According to r2SCAN+D3(BJ), C$_3$H$_9$ClSn (#11) (remark: doubtful) has a hole mass (harmonic mean over directions) of 3.161 m_e.
At the r2SCAN level, BiSbOTe2 (Cmc21) shows a hole mass (harmonic mean over directions) of 0.438 m_e.
According to mTASK, ordered Sr$_3$As$_{1.5}$P$_{0.5}$ (#8) has a hole mass (harmonic mean over directions) of 0.560 m_e.
At the r2SCAN level, BaScAgSe3 (P21/m) (+1.6% biaxial strain in the (001) plane, other dimensions held) shows a hole mass (harmonic mean over directions) of 0.563 m_e, an energy relative to the unstrained cell of 4.040 meV/atom and a mean in-plane stress, positive in tension of 1.592 GPa.
According to HSE06, ordered Si$_{0.5}$Ge$_{0.5}$S$_2$ (#82) (-3% equibiaxial strain in (100)) (remark: doubtful) has a hole mass (harmonic mean over directions) of 1.063 m_e.
At the PBEsol level, Br6 Sb1 Tl1 Zn1 (#149) (in the TlCdSbBr$_6$ lattice) shows a hole mass (harmonic mean over directions) of 2.880 m_e, a shear modulus (Hill average) of 5.76 GPa, a Young's modulus (Hill average) of 15.15 GPa, an elastic constant C11 of 29.49 GPa and an elastic constant C12 of 15.74 GPa.
At the rVV10 level, C$_{10}$H$_{12}$As$_2$O$_4$ (#2) (remark: doubtful) shows a hole mass (harmonic mean over directions) of 3.950 m_e.
At the TM level, Bi1 Rb1 S2 (#160) (remark: doubtful) shows a hole mass (harmonic mean over directions) of 1.801 m_e.
At the r2SCAN level, ordered Ga$_{0.2}$Al$_{0.8}$As$_{0.4}$Sb$_{0.6}$ (#119) (-0.5% equibiaxial strain in (001)) shows a hole mass (harmonic mean over directions) of 0.200 m_e, an energy relative to the unstrained cell of 0.426 meV/atom and a mean in-plane stress, positive in tension of -0.499 GPa.
At the rev-vdW-DF2 level, Hg2 Rb1 Sc1 Te4 (#23) (+2.25% shear deformation between [010] and [100]) shows a hole mass (harmonic mean over directions) of 1.093 m_e, an energy relative to the unstrained cell of 0.796 meV/atom and a shear stress of 0.297 GPa.
According to PBEsol, CN (Pnnm) (at 4 GPa) has a hole mass (harmonic mean over directions) of 0.648 m_e.
According to GFN1-xTB (tight binding), B2PAs (I-42d) (-0.8% uniaxial strain along [001]) has a hole mass (harmonic mean over directions) of 0.232 m_e, an energy relative to the unstrained cell of 0.627 meV/atom and a uniaxial stress, positive in tension of -2.016 GPa.
According to PBEsol, Hf1 Rb4 Se4 (#121) has a hole mass (harmonic mean over directions) of 2.460 m_e.
At the r2SCAN level, La1 O4 Ta1 (#61) shows a hole mass (harmonic mean over directions) of 0.914 m_e.
According to rVV10, XeC2O4F2 (C2/m) (at 1 GPa) (remark: doubtful) has a hole mass (harmonic mean over directions) of 3.731 m_e.
At the HISS level, C1 S2 (#136) (at 0.5 GPa) (remark: doubtful) shows a hole mass (harmonic mean over directions) of 0.906 m_e.
At the HSE06+D3 level, C$_9$H$_{11}$ClN$_2$O (#2) (at 1 GPa) (remark: doubtful) shows a hole mass (harmonic mean over directions) of 1.666 m_e.
According to PBEsol, Br1 Cs1 Ge1 O6 (#149) (remark: doubtful: two programs disagree under PBEsol) has a hole mass (harmonic mean over directions) of 7.283 m_e.
According to PBEsol, Ag2 Ba1 S3 Se1 Si1 (#4) has a hole mass (harmonic mean over directions) of 0.464 m_e, a highest zone-centre vibration of the computed cell of 518.2 cm⁻¹ and an energy relative to the Cm order of -0.112 meV/atom.
At the r2SCAN+D3(BJ) level, C7H5NO5 (P-1) (+0.75% biaxial strain in the (001) plane) (remark: doubtful) shows a hole mass (harmonic mean over directions) of 3.457 m_e.
According to vdW-DF3-opt2, C$_4$H$_7$I$_2$NTe$_2$ (#9) has a hole mass (harmonic mean over directions) of 3.296 m_e.
According to HSE12s, Mg1 Mn2 Pb1 Te4 (#160) (remark: not the ground state) has a hole mass (harmonic mean over directions) of 0.398 m_e and a largest spin moment on one atom of 4.769 μB.
According to PBEsol, Ba3 O5 Pb1 (#215) (remark: doubtful) has a hole mass (harmonic mean over directions) of 1.117 m_e.
At the mBEEF level, As4 Ga4 Hg1 Se1 (#160) shows a hole mass (harmonic mean over directions) of 0.093 m_e.